Relaxed structures from a DFT study of Te on Sb's site at the Al core of the 30° Shockley partial in AlSb (F-43m)

They can include metastable forms and reference structures, such as a clean host or a free molecule. Learned potentials proposed many of the starting structures, and made any amorphous part.

The defect in the perfect supercell (Al288Sb287Te), relaxed in r2SCAN:
576
Lattice="22.7057 -21.4071 0 22.7057 21.4071 0 0 0 17.4789" pbc="T T T"
Sb 22.705 -18.731 -0.001
Al 25.229 -17.84 -0.001
Sb 17.66 -15.161 0
Sb 25.227 -15.164 -0.001
Al 20.183 -14.27 0
Al 27.749 -14.276 0.001
Sb 12.614 -11.595 0
Sb 20.183 -11.594 -0.001
Sb 27.746 -11.598 -0.001
Al 15.137 -10.702 0
Al 22.705 -10.702 -0.001
Al 30.267 -10.716 0.01
Sb 15.137 -8.026 -0.001
Sb 22.704 -8.027 -0.001
Al 10.091 -7.136 0
Al 17.659 -7.134 -0.001
Al 25.224 -7.132 0.001
Sb 10.092 -4.46 -0.001
Sb 17.659 -4.458 -0.002
Sb 25.225 -4.458 -0.001
Sb 40.367 -4.457 0.003
Al 5.047 -3.569 0
Al 12.614 -3.568 -0.002
Al 27.744 -3.564 0.003
Al 35.329 -3.557 0.013
Sb 5.046 -0.893 0
Sb 27.749 -0.891 0
Sb 35.321 -0.887 0.002
Sb 42.889 -0.891 0.001
Al 0.002 0.001 0
Al 7.569 -0.002 -0.001
Al 22.704 0.001 -0.001
Al 30.27 0.003 0.002
Al 37.846 0.005 0.003
Sb 7.569 2.675 -0.001
Sb 22.706 2.676 -0.001
Sb 30.274 2.676 0.001
Sb 37.843 2.679 0.001
Al 10.092 3.564 -0.002
Al 25.229 3.568 0.001
Al 32.797 3.569 0.001
Al 40.367 3.57 0
Sb 10.091 6.243 0
Sb 17.663 6.243 -0.001
Sb 25.23 6.243 0.001
Sb 32.797 6.244 0.001
Al 20.186 7.135 0
Al 27.753 7.135 0.001
Al 35.319 7.137 0.001
Sb 12.625 9.815 0.014
Sb 20.185 9.81 0.001
Sb 27.752 9.81 0.001
Al 15.153 10.695 0
Al 22.709 10.703 0.001
Al 30.275 10.702 0.001
Sb 15.136 13.373 0.012
Sb 22.706 13.379 0.001
Sb 30.274 13.378 0
Al 25.23 14.271 0.001
Sb 25.229 16.947 0
Al 20.188 17.842 0.001
Al 32.748 -7.103 0.081
Al 21.445 -17.837 2.185
Sb 21.444 -15.161 2.184
Sb 29.01 -15.165 2.185
Al 16.398 -14.268 2.185
Al 23.966 -14.27 2.185
Sb 16.398 -11.593 2.184
Sb 23.966 -11.594 2.184
Sb 31.532 -11.602 2.189
Al 11.352 -10.702 2.185
Al 18.921 -10.701 2.184
Al 26.488 -10.703 2.187
Sb 11.353 -8.026 2.185
Sb 18.921 -8.025 2.184
Sb 26.491 -8.027 2.182
Sb 34.073 -8.036 2.19
Al 13.875 -7.134 2.184
Al 21.444 -7.134 2.184
Al 29.013 -7.133 2.191
Al 36.591 -7.124 2.197
Sb 6.307 -4.461 2.185
Sb 13.876 -4.458 2.184
Sb 21.443 -4.458 2.183
Sb 29.012 -4.46 2.183
Sb 36.587 -4.453 2.193
Al 8.83 -3.568 2.184
Al 16.398 -3.566 2.183
Al 23.965 -3.566 2.185
Al 31.532 -3.57 2.193
Al 39.112 -3.561 2.189
Sb 1.262 -0.892 2.185
Sb 8.831 -0.892 2.184
Sb 16.399 -0.89 2.183
Sb 23.966 -0.891 2.184
Sb 31.537 -0.894 2.183
Sb 39.106 -0.887 2.187
Al 3.785 -0.001 2.184
Al 11.353 0 2.183
Al 18.922 0.001 2.183
Al 26.488 0 2.186
Al 34.058 0.003 2.188
Al 41.63 0.004 2.186
Sb 3.784 2.675 2.184
Sb 11.354 2.677 2.183
Sb 18.923 2.677 2.183
Sb 26.491 2.675 2.185
Sb 34.059 2.677 2.186
Sb 41.628 2.679 2.186
Al 6.307 3.565 2.184
Al 13.877 3.568 2.183
Al 21.446 3.567 2.184
Al 29.013 3.567 2.186
Al 36.581 3.571 2.186
Sb 13.876 6.247 2.183
Sb 21.446 6.243 2.184
Sb 29.014 6.243 2.186
Sb 36.581 6.246 2.186
Al 8.827 7.127 2.187
Al 16.402 7.132 2.183
Al 23.969 7.135 2.186
Al 31.536 7.136 2.186
Sb 16.403 9.81 2.19
Sb 23.968 9.811 2.186
Sb 31.536 9.811 2.186
Al 11.345 10.693 2.195
Al 18.927 10.702 2.186
Al 26.491 10.703 2.185
Sb 18.92 13.379 2.185
Sb 26.49 13.379 2.186
Al 21.445 14.272 2.184
Al 29.013 14.271 2.185
Sb 21.445 16.947 2.186
Al 23.969 17.84 2.185
Sb 22.706 -18.73 4.369
Al 25.229 -17.84 4.369
Sb 17.66 -15.16 4.37
Sb 25.227 -15.164 4.369
Al 20.183 -14.269 4.369
Al 27.749 -14.274 4.37
Sb 12.615 -11.594 4.369
Sb 20.182 -11.593 4.369
Sb 27.749 -11.597 4.369
Al 15.137 -10.701 4.369
Al 22.704 -10.702 4.368
Al 30.268 -10.706 4.374
Sb 15.138 -8.025 4.369
Sb 22.706 -8.027 4.368
Sb 30.274 -8.03 4.37
Al 10.091 -7.136 4.37
Al 17.66 -7.133 4.369
Al 25.227 -7.134 4.369
Al 32.79 -7.13 4.372
Sb 10.091 -4.46 4.369
Sb 17.66 -4.457 4.368
Sb 25.228 -4.46 4.368
Sb 32.8 -4.458 4.372
Sb 40.369 -4.457 4.372
Al 5.046 -3.57 4.37
Al 12.614 -3.567 4.368
Al 20.182 -3.566 4.368
Al 27.749 -3.567 4.37
Al 35.321 -3.56 4.377
Sb 5.046 -0.893 4.369
Sb 12.614 -0.891 4.368
Sb 20.183 -0.89 4.368
Sb 27.752 -0.893 4.369
Sb 35.321 -0.887 4.372
Sb 42.89 -0.89 4.371
Al 0.002 0.001 4.37
Al 7.569 -0.002 4.369
Al 15.137 0.001 4.368
Al 22.705 0.001 4.37
Al 30.273 -0.001 4.37
Al 37.845 0.005 4.372
Sb 7.569 2.674 4.369
Sb 15.137 2.678 4.368
Sb 22.706 2.676 4.369
Sb 30.276 2.674 4.37
Sb 37.843 2.68 4.37
Al 10.091 3.564 4.368
Al 17.661 3.568 4.368
Al 25.229 3.568 4.37
Al 32.797 3.569 4.371
Al 40.367 3.571 4.37
Sb 10.091 6.241 4.37
Sb 17.661 6.245 4.369
Sb 25.23 6.243 4.37
Sb 32.798 6.244 4.37
Al 12.612 7.133 4.369
Al 20.184 7.136 4.369
Al 27.753 7.136 4.371
Al 35.32 7.138 4.37
Sb 12.615 9.81 4.373
Sb 20.184 9.811 4.37
Sb 27.752 9.811 4.37
Al 15.137 10.705 4.37
Al 22.708 10.703 4.371
Al 30.275 10.703 4.371
Sb 15.141 13.38 4.374
Sb 22.705 13.379 4.37
Sb 30.273 13.379 4.37
Al 17.664 14.276 4.372
Al 25.229 14.271 4.37
Sb 25.229 16.947 4.37
Al 20.187 17.842 4.371
Al 21.445 -17.837 6.554
Sb 21.443 -15.162 6.554
Sb 29.012 -15.165 6.554
Al 16.398 -14.268 6.555
Al 23.966 -14.271 6.554
Sb 16.398 -11.593 6.554
Sb 23.965 -11.595 6.553
Sb 31.536 -11.599 6.553
Al 11.352 -10.703 6.554
Al 18.921 -10.701 6.554
Al 26.487 -10.704 6.553
Sb 11.352 -8.027 6.554
Sb 18.922 -8.025 6.554
Sb 26.489 -8.028 6.553
Sb 34.062 -8.029 6.554
Al 13.875 -7.134 6.554
Al 21.445 -7.134 6.553
Al 29.01 -7.135 6.554
Al 36.583 -7.131 6.556
Sb 6.307 -4.461 6.555
Sb 13.876 -4.458 6.553
Sb 21.445 -4.459 6.552
Sb 29.013 -4.461 6.554
Sb 36.585 -4.457 6.556
Al 8.829 -3.569 6.554
Al 16.398 -3.566 6.553
Al 23.967 -3.568 6.553
Al 31.534 -3.566 6.556
Al 39.108 -3.564 6.556
Sb 1.262 -0.892 6.555
Sb 8.83 -0.893 6.554
Sb 16.398 -0.89 6.553
Sb 23.968 -0.892 6.553
Sb 31.537 -0.892 6.555
Sb 39.106 -0.889 6.556
Al 3.785 -0.001 6.554
Al 11.352 -0.001 6.553
Al 18.922 0.001 6.553
Al 26.49 -0.001 6.554
Al 34.058 0.003 6.556
Al 41.629 0.003 6.555
Sb 3.784 2.675 6.554
Sb 11.353 2.675 6.553
Sb 18.922 2.677 6.553
Sb 26.491 2.674 6.555
Sb 34.059 2.678 6.556
Sb 41.627 2.678 6.555
Al 6.307 3.565 6.553
Al 13.876 3.567 6.553
Al 21.445 3.567 6.554
Al 29.014 3.566 6.555
Al 36.581 3.571 6.555
Sb 13.877 6.244 6.553
Sb 21.445 6.243 6.553
Sb 29.014 6.242 6.555
Sb 36.581 6.246 6.555
Al 8.828 7.132 6.553
Al 16.4 7.135 6.553
Al 23.969 7.134 6.555
Al 31.535 7.136 6.555
Sb 16.4 9.812 6.554
Sb 23.968 9.81 6.555
Sb 31.536 9.811 6.555
Al 11.35 10.702 6.556
Al 18.924 10.703 6.554
Al 26.491 10.703 6.555
Sb 18.923 13.379 6.555
Sb 26.489 13.378 6.556
Al 21.447 14.272 6.556
Al 29.012 14.27 6.555
Sb 21.446 16.948 6.556
Al 23.969 17.839 6.555
Sb 22.705 -18.731 8.739
Al 25.228 -17.841 8.739
Sb 17.66 -15.161 8.74
Sb 25.227 -15.164 8.739
Al 20.183 -14.27 8.739
Al 27.749 -14.275 8.738
Sb 12.614 -11.595 8.739
Sb 20.183 -11.594 8.738
Sb 27.748 -11.598 8.738
Al 15.136 -10.702 8.739
Al 22.704 -10.703 8.738
Al 30.267 -10.706 8.732
Sb 15.136 -8.027 8.739
Sb 22.707 -8.027 8.738
Sb 30.274 -8.031 8.738
Al 10.091 -7.137 8.739
Al 17.659 -7.135 8.738
Al 25.229 -7.134 8.739
Al 32.789 -7.131 8.735
Sb 10.091 -4.46 8.739
Sb 17.66 -4.459 8.737
Sb 25.228 -4.46 8.738
Sb 32.799 -4.46 8.74
Sb 40.369 -4.458 8.739
Al 5.046 -3.57 8.74
Al 12.614 -3.568 8.738
Al 20.182 -3.567 8.737
Al 27.748 -3.567 8.737
Al 35.32 -3.561 8.736
Sb 5.045 -0.894 8.739
Sb 12.614 -0.892 8.738
Sb 20.183 -0.892 8.737
Sb 27.752 -0.893 8.74
Sb 35.322 -0.889 8.739
Sb 42.889 -0.891 8.74
Al 0.002 0.001 8.739
Al 7.568 -0.003 8.739
Al 15.136 0.001 8.738
Al 22.705 0 8.738
Al 30.273 0 8.74
Al 37.845 0.004 8.74
Sb 7.568 2.674 8.738
Sb 15.136 2.678 8.739
Sb 22.706 2.676 8.738
Sb 30.275 2.674 8.74
Sb 37.844 2.679 8.74
Al 10.091 3.564 8.738
Al 17.659 3.567 8.737
Al 25.228 3.567 8.739
Al 32.796 3.569 8.741
Al 40.367 3.57 8.74
Sb 10.092 6.241 8.736
Sb 17.661 6.244 8.737
Sb 25.229 6.243 8.739
Sb 32.797 6.244 8.74
Al 12.613 7.131 8.738
Al 20.184 7.135 8.738
Al 27.752 7.135 8.74
Al 35.319 7.137 8.74
Sb 12.618 9.809 8.736
Sb 20.184 9.811 8.738
Sb 27.752 9.81 8.74
Al 15.139 10.703 8.74
Al 22.708 10.703 8.74
Al 30.275 10.702 8.74
Sb 15.142 13.379 8.736
Sb 22.705 13.379 8.741
Sb 30.274 13.378 8.74
Al 17.665 14.275 8.739
Al 25.229 14.27 8.741
Sb 25.228 16.946 8.74
Al 20.187 17.841 8.741
Al 21.445 -17.837 10.924
Sb 21.444 -15.162 10.924
Sb 29.011 -15.166 10.922
Al 16.397 -14.27 10.925
Al 23.967 -14.271 10.923
Sb 16.398 -11.594 10.924
Sb 23.966 -11.595 10.923
Sb 31.532 -11.602 10.916
Al 11.352 -10.704 10.924
Al 18.92 -10.702 10.923
Al 26.487 -10.704 10.921
Sb 11.352 -8.028 10.924
Sb 18.92 -8.027 10.923
Sb 26.492 -8.028 10.926
Sb 34.071 -8.037 10.918
Al 13.874 -7.135 10.923
Al 21.443 -7.135 10.922
Al 29.014 -7.133 10.917
Al 36.589 -7.126 10.912
Sb 6.307 -4.461 10.924
Sb 13.875 -4.459 10.923
Sb 21.443 -4.46 10.922
Sb 29.011 -4.46 10.925
Sb 36.586 -4.455 10.92
Al 8.83 -3.569 10.923
Al 16.398 -3.568 10.922
Al 23.965 -3.567 10.922
Al 31.531 -3.57 10.918
Al 39.111 -3.562 10.922
Sb 1.261 -0.892 10.925
Sb 8.83 -0.893 10.924
Sb 16.398 -0.892 10.922
Sb 23.966 -0.892 10.923
Sb 31.537 -0.894 10.926
Sb 39.106 -0.889 10.925
Al 3.784 -0.002 10.924
Al 11.353 -0.002 10.923
Al 18.921 -0.001 10.922
Al 26.488 -0.001 10.923
Al 34.058 0.002 10.922
Al 41.629 0.003 10.925
Sb 3.783 2.675 10.924
Sb 11.353 2.675 10.922
Sb 18.922 2.675 10.921
Sb 26.49 2.675 10.924
Sb 34.058 2.676 10.925
Sb 41.628 2.678 10.925
Al 6.306 3.564 10.923
Al 13.876 3.567 10.924
Al 21.445 3.567 10.923
Al 29.012 3.567 10.925
Al 36.581 3.569 10.924
Sb 13.877 6.246 10.924
Sb 21.445 6.243 10.922
Sb 29.013 6.242 10.925
Sb 36.581 6.245 10.925
Al 8.828 7.127 10.919
Al 16.403 7.131 10.923
Al 23.968 7.134 10.924
Al 31.535 7.134 10.925
Sb 16.404 9.809 10.921
Sb 23.968 9.81 10.924
Sb 31.536 9.81 10.925
Al 11.345 10.693 10.911
Al 18.928 10.701 10.925
Al 26.491 10.702 10.924
Sb 18.921 13.378 10.926
Sb 26.49 13.378 10.925
Al 21.446 14.272 10.926
Al 29.013 14.27 10.925
Sb 21.445 16.947 10.926
Al 23.969 17.839 10.925
Al 32.748 -7.1 13.03
Sb 22.706 -18.731 13.109
Al 25.23 -17.84 13.109
Sb 17.659 -15.162 13.109
Sb 25.228 -15.164 13.109
Al 20.182 -14.271 13.109
Al 27.75 -14.275 13.107
Sb 12.614 -11.595 13.109
Sb 20.181 -11.595 13.108
Sb 27.747 -11.598 13.107
Al 15.136 -10.703 13.109
Al 22.703 -10.703 13.107
Al 30.267 -10.714 13.094
Sb 15.136 -8.027 13.108
Sb 22.703 -8.028 13.107
Sb 30.263 -8.038 13.118
Al 10.091 -7.137 13.109
Al 17.659 -7.135 13.108
Al 25.223 -7.134 13.106
Sb 10.091 -4.461 13.108
Sb 17.659 -4.459 13.107
Sb 25.225 -4.46 13.108
Sb 40.367 -4.458 13.108
Sb 32.801 -4.444 13.118
Al 5.047 -3.569 13.109
Al 12.614 -3.569 13.108
Al 20.181 -3.567 13.106
Al 27.743 -3.564 13.105
Al 35.326 -3.557 13.098
Sb 5.046 -0.893 13.109
Sb 12.614 -0.893 13.107
Sb 20.182 -0.892 13.107
Sb 27.749 -0.891 13.109
Sb 35.32 -0.887 13.109
Sb 42.889 -0.891 13.11
Al 0.002 0 13.11
Al 7.569 -0.002 13.108
Al 15.137 -0.001 13.107
Al 22.704 0.001 13.107
Al 30.27 0.001 13.108
Al 37.845 0.003 13.109
Sb 7.568 2.675 13.108
Sb 15.138 2.675 13.107
Sb 22.705 2.676 13.108
Sb 30.274 2.675 13.109
Sb 37.842 2.677 13.11
Al 10.091 3.563 13.107
Al 17.661 3.565 13.107
Al 25.228 3.568 13.108
Al 32.796 3.567 13.11
Al 40.366 3.569 13.11
Sb 10.09 6.243 13.106
Sb 17.663 6.241 13.107
Sb 25.229 6.243 13.109
Sb 32.797 6.242 13.11
Al 12.611 7.128 13.112
Al 20.186 7.134 13.108
Al 27.751 7.135 13.11
Al 35.319 7.136 13.11
Sb 12.623 9.816 13.093
Sb 20.187 9.81 13.108
Sb 27.751 9.81 13.109
Al 15.152 10.695 13.109
Al 22.71 10.703 13.11
Al 30.274 10.702 13.11
Sb 15.137 13.371 13.094
Sb 22.707 13.379 13.11
Sb 30.274 13.378 13.11
Al 17.668 14.277 13.114
Al 25.231 14.271 13.11
Sb 25.23 16.947 13.109
Al 20.188 17.841 13.11
Al 21.444 -17.839 15.293
Sb 21.443 -15.163 15.294
Sb 29.014 -15.16 15.294
Al 16.397 -14.269 15.294
Al 23.966 -14.272 15.293
Sb 16.398 -11.594 15.294
Sb 23.965 -11.596 15.292
Sb 31.522 -11.59 15.292
Al 11.352 -10.703 15.294
Al 18.92 -10.701 15.293
Al 26.488 -10.704 15.293
Sb 11.352 -8.028 15.294
Sb 18.92 -8.026 15.293
Sb 26.483 -8.028 15.293
Te 34.061 -8.028 15.294
Al 13.875 -7.135 15.293
Al 21.443 -7.134 15.292
Al 28.998 -7.127 15.294
Al 36.672 -7.107 15.291
Sb 6.308 -4.461 15.294
Sb 13.875 -4.459 15.293
Sb 21.442 -4.459 15.292
Sb 29.005 -4.456 15.294
Sb 36.573 -4.449 15.294
Al 8.83 -3.569 15.293
Al 16.398 -3.567 15.292
Al 23.964 -3.567 15.293
Al 31.521 -3.559 15.296
Al 39.113 -3.57 15.295
Sb 1.263 -0.891 15.294
Sb 8.83 -0.892 15.293
Sb 16.399 -0.891 15.292
Sb 23.965 -0.891 15.292
Sb 31.534 -0.888 15.295
Sb 39.101 -0.894 15.295
Al 3.786 0.001 15.294
Al 11.353 -0.002 15.292
Al 18.922 -0.001 15.292
Al 26.487 0.001 15.294
Al 34.058 0.001 15.295
Al 41.627 -0.001 15.295
Sb 3.786 2.677 15.294
Sb 11.353 2.676 15.292
Sb 18.923 2.675 15.292
Sb 26.489 2.676 15.294
Sb 34.058 2.676 15.295
Sb 41.626 2.675 15.294
Al 6.309 3.568 15.293
Al 13.877 3.564 15.292
Al 21.446 3.566 15.293
Al 29.012 3.567 15.294
Al 36.581 3.57 15.294
Sb 13.879 6.244 15.293
Sb 21.446 6.243 15.293
Sb 29.013 6.242 15.294
Sb 36.581 6.245 15.295
Al 8.835 7.128 15.292
Al 16.405 7.128 15.292
Al 23.969 7.134 15.294
Al 31.535 7.135 15.295
Sb 16.407 9.807 15.294
Sb 23.969 9.81 15.295
Sb 31.536 9.81 15.295
Al 11.358 10.603 15.294
Al 18.932 10.702 15.293
Al 26.492 10.702 15.295
Sb 18.924 13.378 15.295
Sb 26.49 13.378 15.295
Al 21.449 14.272 15.295
Al 29.013 14.27 15.294
Sb 21.446 16.948 15.295
Al 23.97 17.84 15.294
Sb 30.262 -8.039 17.47
Sb 32.804 -4.446 17.472
Al 20.181 -3.567 17.477
Sb 12.615 -0.891 17.477
Sb 20.183 -0.891 17.477
Al 15.137 0.001 17.477
Sb 15.138 2.678 17.477
Al 17.661 3.567 17.477
Al 12.612 7.128 17.474
Al 17.668 14.278 17.476
